According to PBEsol ΔSCF on HSE06 geometries, an O atom (bonded to 2 Si at 1.61 to 1.62 Å with an angle of 153°; 2.5 Å from the defect's centre; 4.9 Å into the amorphous SiO2 from the other interface) at an O vacancy (charge 0; 5.5 Å into the amorphous SiO2 from the interface) in a stack of SiO2 on (110) silicon (remark: atoms' shifts narrowly missed their lab check; one small model of the interface) has a core-level O 1s binding-energy shift (relative to the same atom without the defect) of -0.12 eV, an initial-state part of the O 1s shift (relative to the same atom without the defect) of 0.14 eV and a final-state (screening) part of the O 1s shift (relative to the same atom without the defect) of -0.26 eV.

According to LAK on r2SCAN geometries, an O atom (neighbours Zn at 1.86 Å (which has 2 O), Zn at 1.90 Å (4 O), Zn at 2.05 Å (4 O), Zn at 2.10 Å (4 O); 2.67 Å from the defect) at an O vacancy (charge 0; the missing O was bonded to 1 Ga and 3 Zn; nearest metals Zn at 1.4 Å, Ga at 1.7 Å, Zn at 2.5 Å, Zn at 2.7 Å and Zn at 2.8 Å) in amorphous gallium zinc oxide with an atomic Ga:Zn ratio of 1:2 (remark: such values missed their lab check; a learned potential made the glass) has a quadrupole coupling C_Q of ¹⁷O of -2.48 MHz and a field-gradient asymmetry η of 0.58.

At the r2SCAN molecular dynamics level, the recoil ejection of Hf(NH3) from the surface of aminated monoclinic HfO2(001), with 3.8 bridging NH2 and 3.8 bridging OH per nm², then modified (added HF: 0.9 per nm²) (centre-of-mass kick of 19.27 eV on Hf(NH3) along the outward normal, anchored by 5 Hf-O and 1 Hf-F bonds, Hf 2.72 Å under the highest atom, 1.06 nm² cell, 0 K, one trajectory, fragment defined as the kicked atoms plus attached ligands, excluding any that came off) (remark: may be off, as the trajectory didn't conserve energy well) shows a magnetic moment within the departing fragment's atomic spheres (at 11.8 fs) of 0.00 μB, a magnetic moment within the departing fragment's atomic spheres (at 25.3 fs) of 0.00 μB, a magnetic moment within the departing fragment's atomic spheres (at 38.8 fs) of 0.00 μB, a magnetic moment within the departing fragment's atomic spheres (at 55.3 fs) of 0.00 μB, a magnetic moment within the departing fragment's atomic spheres (at 74.8 fs) of 0.00 μB and a magnetic moment within the departing fragment's atomic spheres (at 98.8 fs) of 0.00 μB.

According to r2SCAN ΔSCF, a Si–Mg defect pair (Si_B–Mg_B) in c-BN (charge 0, atom: Si with 4 N at 1.64 to 1.69 Å, part of the defect) (remark: such values missed their lab check; the frozen core may make Si's shifts 10 to 20% too large) has a core-level Si 2p binding-energy shift (relative to Si on B's site at charge +1) of -0.82 eV, an initial-state part of the Si 2p shift (relative to Si on B's site at charge +1) of -0.83 eV and a final-state (screening) part of the Si 2p shift (relative to Si on B's site at charge +1) of 0.01 eV.

At the optB88-vdW//rev-vdW-DF2 level, HF adsorbed on the silicon-terminated (112) face of tetragonal WSi2 already covered with 16.9 fluorine atoms per square nanometer (slab cell with a surface area of 1.24 nm²) (remark: the same calculation in rev-vdW-DF2 missed its lab check on clean surfaces; the surface itself rearranges; the layer has a lower arrangement that the search missed; may include a further rebuilding of the surface) shows an adsorption energy (negative if bound) of -0.26 eV and a change in adsorption energy from the clean surface (positive if weaker) of 0.01 eV.

According to TASK on r2SCAN geometries, BAs (F-43m) with Si replacing 1.56% of the B atoms (5.7×10²⁰ cm⁻³) (non-SOC calculation, ordered array of neutral impurities, host at its undoped r2SCAN lattice constants) (remark: not checked against measurements) has a shift on doping of the lowest level into which the conduction band edge splits of -0.081 eV, a spectral weight of the lowest level into which the conduction band edge splits of 87 %, a shift on doping of the second-lowest level into which the conduction band edge splits of -0.029 eV and a spectral weight of the second-lowest level into which the conduction band edge splits of 12 %.

At the DFT-HSE06 level, As on Ga's site with added H near the interface of Al2O3 on As-terminated In0.5Ga0.5As(001) (d = 2.3 Å into In0.5Ga0.5As, interface 1: upper As-term. In0.5Ga0.5As(001)/Al2O3) (remark: one site in one model; not checked against measurements) shows a passivation reaction energy (negative if exothermic) exchanging atoms with H2 molecules (Fermi level at mid-gap of In0.5Ga0.5As) of -0.19 eV.

According to DFT-HSE06, a Ti–As defect pair (Ti_Si–As_Si) in 4H-SiC (lowest-energy structure taken separately for each charge) (remark: the pair may not be bound; not checked against measurements) has a transition level above the valence band top at a hydrostatic volume change of -1.5% (+1/0) of 2.522 eV, a transition level above the valence band top at a hydrostatic volume change of +1.5% (+1/0) of 2.436 eV, a transition level above the valence band top at -2% biaxial strain in the (001) plane (+1/0) of 2.526 eV, a transition level above the valence band top at +2% biaxial strain in the (001) plane (+1/0) of 2.264 eV, a transition level above the valence band top at -1% strain under uniaxial stress along [100] in the most favourable orientation (+1/0) of 2.426 eV and a transition level above the valence band top at +1% strain under uniaxial stress along [100] in the most favourable orientation (+1/0) of 2.403 eV.

At the HSE06 on r2SCAN geometries level, an O atom (bonded to 2 In and 2 Zn; 3.04 Å from the defect) at an O vacancy holding two H (charge +2; as one H on metal and a hydroxyl; the missing O was bonded to 4 Zn; nearest metals Zn at 1.9 Å, Zn at 1.9 Å, Zn at 2.0 Å, Zn at 2.0 Å and Ga at 3.6 Å) in amorphous In-Ga-Zn-O (In:Ga:Zn = 5:1:6) (remark: such values missed their lab check; a learned potential made the glass) shows a quadrupole coupling C_Q of ¹⁷O of -1.57 MHz.

At the LAK on r2SCAN geometries level, an O atom (bonded to 3 In and 1 Zn; 3.36 Å from the defect) at an O vacancy with one H 2.8 Å away (charge -1; as H on metal; the missing O was bonded to 3 In; the metals nearest to the vacant site are In at 1.5 Å, In at 1.9 Å, In at 2.3 Å, In at 2.8 Å and In at 3.4 Å) in amorphous indium zinc oxide with an atomic In:Zn ratio of 5:1 (remark: such values missed their lab check; a learned potential made the glass; metals trap two of the electrons, and in HSE06 such forms are almost never as stable as charge +1; the sign means little, as η is near 1) shows a quadrupole coupling C_Q of ¹⁷O of -2.10 MHz.

At the r2SCAN+rVV10 level, the reaction Ta-N + H2 → Ta-H + H-N of one molecule with one Ta-N bond in vitreous Ta3N5 (activated complex, typical 2.01 Å Ta–N bond, attacked Ta bonded to 6 N, the N that leaves bonded to 4 Ta at 87°, 94° and 152° to the bond) (remark: a learned potential made the glass; the attacked bond doesn't fully break) shows an imaginary wavenumber with the rest of the glass held still of 1328 cm-1, a distance from the attacked Ta to the leaving N of 2.02 Å, a distance from the attacked Ta to the molecule's attacking H of 2.04 Å, a distance from the molecule's attacking H to the transferred H of 1.04 Å and a distance from the leaving N to the transferred H of 1.38 Å.

At the DFT-r2SCAN level, a Zn atom (bonded to 4 O; 2.10 Å from the defect) at an O vacancy (charge +2; the missing O was bonded to 2 Ga and 2 Zn; nearest metals Zn at 2.1 Å, Ga at 2.5 Å, Zn at 2.5 Å, Ga at 3.3 Å and Ga at 3.3 Å) in amorphous In-Ga-Zn-O (In:Ga:Zn = 1:3:6) (remark: such values missed their lab check; a learned potential made the glass; includes a lasting rearrangement of the glass; the sign means little, as η is near 1) shows a quadrupole coupling C_Q of ⁶⁷Zn of -23.5 MHz and a field-gradient asymmetry η of 1.

At the DD-PBE0 on HSE06 geometries level, a vacancy–Al defect pair (Va_O–Al_Si) in tetragonal ZrSiO4 [I4_1/amd] (charge 0, spin 1/2, about Cs symmetry, nucleus: Al with 3 O at 1.71 to 1.72 Å, part of the defect and with the most spin) (remark: the isotropic part lacks core polarization) shows an isotropic ²⁷Al hyperfine coupling a of 288 MHz and an axial ²⁷Al hyperfine coupling b (A∥ = a + 2b) of 25.1 MHz.

At the r2SCAN molecular dynamics level, one impact of a neutral 25 eV Ne atom on Si(100)-(2×1) surface with all dimers doubly occupied by F (one per dimer atom) (impinging normally, impact parameters 1.31 Å (Si, 2.5 Å below the top) and 0.63 Å (Si, 3.9 Å below the top), slab 0 K) (remark: one trajectory, not a mean) shows a kinetic energy of the atoms that stay (at the run's end, after 557 fs) of 3.71 eV, a gain in potential energy (at the run's end, after 557 fs) of 9.74 eV and an energy carried off by the damping that stands for the surrounding solid (at the run's end, after 557 fs) of 11.47 eV.

According to harmonic transition-state theory on RPBE//rev-vdW-DF2, CO(ad) → C(ad) + O(ad) on Ir(211) (CO precoverage: 9.1 nm⁻²) (slab cell with a surface area of 1.09 nm²) has a log10 of the forward rate constant in s⁻¹ (200 °C) of -17.9, a log10 of the forward rate constant in s⁻¹ (300 °C) of -12.6, a log10 of the forward rate constant in s⁻¹ (400 °C) of -8.9, a log10 of the backward rate constant in s⁻¹ (300 °C, per site at unit coverages) of 5.3 and a log10 of the reaction probability per collision from the gas (300 °C, if the layer doesn't block it) of -21.8.

At the DFT-r2SCAN level, an O vacancy holding one H in amorphous In-Ga-Mg oxide (In:Ga:Mg = 1:1:1) (charge 0, with H bonded to Ga at 1.71 Å, Mg at 1.87 Å, In at 2.41 Å, and 2.28 Å from the nearest O) (remark: a learned potential made the glass) shows a Bader charge of H of -0.60 e.